orthorhombic SnCa₂N₂ (Cmce, no. 64) was studied in r²SCAN, where its formation energy equals -0.8 eV per atom.
orthorhombic BeGeW₂Te₆ (Cmmm, no. 65) was studied in r2SCAN+rVV10, where its formation energy equals 0.1 eV per atom.
Within PBEsol, tetragonal Be₁₂Ta₃Mg₂C₁₀ (P4/mmm, no. 123) is found to have a formation energy of -0.2 eV per atom.
Within r²SCAN, rhombohedral Pd₁₂Co₃Ti₃Sc₂ (R3̄m, no. 166) is found to have a formation energy of -0.6 eV per atom.
monoclinic MoS (Cm, no. 8) was studied in r2SCAN+rVV10, where its formation energy equals -0.7 eV per atom.
Within r2SCAN+rVV10, trigonal Mn₂Be₂Zn₉As₂Te₁₀ (P3m1, no. 156) is found to have a formation energy of -0.5 eV per atom.
monoclinic V₄NaO₈ (C2/m, no. 12) was studied in r2SCAN+U, where its formation energy equals -2.5 eV per atom.
Within r²SCAN, rhombohedral Th₂BaO₂N₂ (R3̄m, no. 166) is found to have a formation energy of -2.6 eV per atom.
Within r²SCAN, orthorhombic Co₂SiO₄ (Fddd, no. 70) is found to have a formation energy of -1.9 eV per atom. Measurements on Co2SiO4 (Pnma) find a formation enthalpy of -353 kcal/mol, or -2.19 eV/atom (single crystal, 298 K).
Within r²SCAN, Co2TaGe (I4/mmm) is found to have a formation energy of -0.2 eV per atom.
Fe3Zn (P63/mmc) was studied in PBEsol, where its formation energy equals 0.1 eV per atom.
Fe5GaAl4 (P4/mmm) was studied in r²SCAN, where its formation energy equals -0.2 eV per atom.
RuO4 (C2/c) (no spin) was studied in r2SCAN+rVV10, where its formation energy equals -0.7 eV per atom. Measurements on RuO4 (monoclinic, C2/c) find a formation enthalpy of -240 kJ/mol (298 K).
Within r²SCAN, tetragonal MoGd₂O₅ (P4₂/m, no. 84) is found to have a formation energy of -3.1 eV per atom.
hexagonal PtRh₄Co₃ (P6₃/mmc, no. 194) was studied in r²SCAN, where its formation energy equals 0.0 eV per atom.
Within optB86b-vdW, Zn2InAlSeS4 (R3m) is found to have a formation energy of -0.8 eV per atom.
Ta6Re4Au (I4/mmm) was studied in r²SCAN, where its formation energy equals -0.4 eV per atom.
rhombohedral Co₆LaSi₆ (R3̄m, no. 166) (without spin polarization) was studied in r²SCAN, where its formation energy equals -0.3 eV per atom.
trigonal V₂Hf₆Ge (P3̄m1, no. 164) was studied in r²SCAN, where its formation energy equals -0.1 eV per atom.
Cu2PSe4F (P21212) was studied in r2SCAN+rVV10, where its formation energy equals -0.5 eV per atom.
Within r²SCAN, zincblende InAs is found to have a formation energy of -0.4 eV per atom. In the lab, it shows a formation enthalpy of -58.6 kJ/mol (298 K).
Hf4PtSi5 (C2/m) was studied in r²SCAN, where its formation energy equals -0.8 eV per atom.
Within r²SCAN, trigonal Sc₅C₂ (P3̄m1, no. 164) (without spin polarization) is found to have a formation energy of -0.5 eV per atom.
Within r2SCAN+rVV10, orthorhombic Ga₂ZnSiS₆ (Pnc2, no. 30) is found to have a formation energy of -0.8 eV per atom.